crystal & symmetry & theory & remark & result \\
\hline
triclinic C$_{8}$H$_{16}$Cl$_{2}$N$_{2}$OPtS & P$\bar{1}$, #2 & r²SCAN+rVV10 & - & O-site V$_{zz}$ 15.1 ×10²¹ V/m²; asymmetry parameter of the electric field gradient at O 0.04; O quadrupolar coupling magnitude 9.34 MHz; highest pure quadrupole resonance frequency of oxygen 2.80 MHz; S-site V$_{zz}$ -7.94 ×10²¹ V/m²; asymmetry parameter of the electric field gradient at S 0.60 \\
LaNi3Al2 & P6/mmm & r2SCAN meta-GGA & - & plasma frequency ω$_{p}$ 4.98 eV; root mean square (RMS) electron velocity on the Fermi surface 5.29 ×10⁵ m/s; figure of merit ρ$_{0λ}$ 11.1 ×10⁻¹⁶ Ω m²; smallest principal plasma frequency 3.42 eV; ω$_{p}$,max 7.14 eV; ρλ product along the best axis 6.02 ×10⁻¹⁶ Ω m² \\
monoclinic C$_{14}$H$_{9}$BrN$_{2}$ & P2$_{1}$, #4 & HSE06 hybrid DFT & - & theoretical E$_{gap}$ 3.24 eV \\
monoclinic CaFe$_{2}$F$_{10}$ & Pc, #7 & r²SCAN+U & - & nearest-neighbour Fe–F distance 1.72 Å; nearest-neighbour Ca–F distance 2.25 Å \\
tetragonal BaZn$_{2}$Ga$_{2}$ & P4/nmm, #129 & r2SCAN meta-GGA & - & lightness in the CIE L*a*b* color space 77; redness (a*) -1; colour coordinate b* 0.00; C*$_{ab}$ 1 \\
SrCa2CuF8 & P-1 & r2SCAN meta-GGA & - & electron effective mass along an axis tilted 5 degrees from [1$\bar{1}$0] 10 m_0 \\
parkerite-type Pd$_{3}$Bi$_{2}$Se$_{2}$ & - & r2SCAN meta-GGA & - & Se-site V$_{zz}$ -2.82 ×10²¹ V/m²; asymmetry parameter of the electric field gradient at Se 0.50 \\
orthorhombic Cu$_{2}$Ga$_{2}$Al & Pmmn, #59 & r2SCAN meta-GGA & - & ρλ along the worst axis 18.0 ×10⁻¹⁶ Ω m² \\
monoclinic Li$_{4}$SeO$_{5}$ & C2/c, #15 & r²SCAN shifted to the HSE06 gap & - & refractive index in the long-wavelength limit 1.70; high-frequency dielectric constant 2.88; optical constant n at 589 nm 1.72; birefringence Δn at long wavelengths 0.033; birefringence Δn at 589 nm 0.036; Abbe number V$_{d}$ 51 \\
monoclinic Ag$_{2}$NpO$_{4}$ & C2/m, #12 & HSE06 hybrid DFT & - & theoretical smallest valence-to-conduction band separation at the same k-point 2.53 eV \\
orthorhombic BaPdNp$_{2}$S$_{4}$ & Cmcm, #63 & r2SCAN meta-GGA & - & energy offset ΔE to the next same-spin valence band 0.18 eV \\
BaTiNb2O8 & C2/m & r2SCAN meta-GGA & - & m*$_{DOS}$ (electrons) 2.1 m_0; N$_{c}$ at 300 K 7.6e+19 cm⁻³; spacing of the two lowest CBs 0.42 eV; hole effective mass 3.1 m_0; hole DOS mass m$_{dh}$ 4.3 m_0; effective density of states at the valence band edge at 300 K 2.2e+20 cm⁻³ \\
tetragonal Cu$_{2}$MnGaS$_{4}$ & I$\bar{4}$2m, #121 & r2SCAN meta-GGA & - & g(E$_{F}$) 0.41 per eV per atom \\
tetragonal Ti$_{2}$VGe$_{2}$ & P4/mbm, #127 & r2SCAN meta-GGA & - & bulk modulus B$_{0}$ 139 GPa \\
KCuUSe3 & Cmcm & HSE06 hybrid DFT & - & theoretical smallest valence-to-conduction band separation at the same k-point 2.20 eV \\
tetragonal YRu$_{2}$Ge$_{2}$B & P4/mmm, #123 & r2SCAN meta-GGA & - & B quadrupolar coupling magnitude 1.45 MHz; highest pure quadrupole resonance frequency of boron 0.724 MHz \\
cubic Na$_{6}$SrBr$_{8}$ & Fm$\bar{3}$m, #225 & r²SCAN + SOC & - & spin-splitting energy ΔE (VB) 0.00 meV; spin-splitting parameter α of the valence band 0.00 eV Å; SOC-induced conduction-band spin splitting 0.00 meV; linear spin-splitting coefficient of the conduction band 0.00 eV Å \\
monoclinic Hg$_{2}$Mo$_{2}$O$_{7}$ & P2/c, #13 & r2SCAN meta-GGA & - & Mo-site V$_{zz}$ 7.57 ×10²¹ V/m²; asymmetry parameter of the electric field gradient at Mo 0.88; Mo quadrupolar coupling magnitude 4.03 MHz; highest pure quadrupole resonance frequency of molybdenum 1.09 MHz \\
rhombohedral K$_{2}$LiPu$_{3}$O$_{12}$ & R$\bar{3}$m, #166 & r2SCAN meta-GGA & - & magnitude of m$_{s}$(Pu) with SOC 0.95 Bohr magnetons; net spin moment with SOC 0.97 μB per formula unit \\
monoclinic La$_{6}$Rh$_{3}$Ag & P2$_{1}$/m, #11 & r2SCAN meta-GGA & - & cell volume per atom 30.0 Å^3/atom \\
K3Cu8Se6 & C2/m & r2SCAN meta-GGA & - & imaginary part of the interband dielectric function at 0.5 eV 3.9; imaginary part of the interband dielectric function at 0.75 eV 1.4; imaginary part of the interband dielectric function at 1 eV 1.9; imaginary part of the interband dielectric function at 1.25 eV 1.6; imaginary part of the interband dielectric function at 1.5 eV 2.0; imaginary part of the interband dielectric function at 2 eV 3.2 \\
tetragonal Zr$_{3}$Zn$_{2}$In & P4/mmm, #123 & r2SCAN meta-GGA & metallic, and in good metals electrons carry most of the heat & B/G 2.72; longitudinal speed of sound 4.63 km/s; S-wave velocity V$_{S}$ 2.30 km/s; average sound velocity 2.58 km/s; Debye temp. 285 K; amorphous limit of the lattice thermal conductivity 0.71 W m⁻¹ K⁻¹ \\
tetragonal Pt$_{8}$Zn$_{2}$As & P4/mmm, #123 & r2SCAN meta-GGA & - & plasma frequency ω$_{p}$ 4.47 eV; root mean square (RMS) electron velocity on the Fermi surface 3.89 ×10⁵ m/s; figure of merit ρ$_{0λ}$ 10.7 ×10⁻¹⁶ Ω m²; smallest principal plasma frequency 4.20 eV; ω$_{p}$,max 4.60 eV; ρλ product along the best axis 10.2 ×10⁻¹⁶ Ω m² \\
Hf3Zn11 & Immm & r2SCAN meta-GGA & - & g(E$_{F}$) 0.41 per eV per atom \\
orthorhombic CaAgAu$_{2}$ & Cmcm, #63 & r2SCAN meta-GGA & - & width of the energy range where the principal components of Re ε differ in sign 0.00 eV; avg. Im ε$_{inter}$ for λ from 800 to 2500 nm 37 \\
triclinic Mg$_{4}$Ag$_{3}$Ga$_{5}$ & P$\bar{1}$, #2 & r2SCAN meta-GGA & - & average Bader charge of Mg 1.54 e; average Bader charge of Ag -0.85 e; average Bader charge of Ga -0.72 e \\
monoclinic GdAt$_{2}$Br & C2/m, #12 & r²SCAN+rVV10 & - & nearest-neighbour Gd–Br distance 2.84 Å; nearest-neighbour Gd–At distance 3.14 Å \\
Ca3Mg2Ni13 & R-3m & r2SCAN meta-GGA & - & Ni–Ni nearest-neighbor distance 2.39 Å; nearest-neighbour Mg–Ni distance 2.79 Å; nearest-neighbour Ca–Ni distance 2.83 Å \\
orthorhombic ScAuAl & Pnma, #62 & r2SCAN meta-GGA & - & plasma frequency ω$_{p}$ 3.62 eV; root mean square (RMS) electron velocity on the Fermi surface 4.21 ×10⁵ m/s; figure of merit ρ$_{0λ}$ 17.4 ×10⁻¹⁶ Ω m²; smallest principal plasma frequency 2.92 eV; ω$_{p}$,max 4.42 eV; ρλ product along the best axis 11.8 ×10⁻¹⁶ Ω m² \\
tetragonal BaMg$_{2}$ZnGa & I4mm, #107 & r2SCAN meta-GGA & - & average Bader charge of Ba 1.17 e; average Bader charge of Mg 1.25 e; average Bader charge of Zn -1.56 e; average Bader charge of Ga -2.10 e \\
tetragonal Sc$_{3}$Pd$_{12}$Al & P4/mmm, #123 & r2SCAN meta-GGA & - & nearest-neighbour Pd–Al distance 2.72 Å; Pd–Pd nearest-neighbor distance 2.72 Å; nearest-neighbour Sc–Pd distance 2.80 Å \\
trigonal ZnCoMnF$_{6}$ & P$\bar{3}$1c, #163 & r²SCAN+U & - & cell volume per atom 12.0 Å^3/atom \\